crystal  symmetry  functional  formation enthalpy [eV atom⁻¹]
H4Hg2N2BrCl  Pmm2  MACE-MPA-0+D3(BJ) (machine-learned potential)  -0.48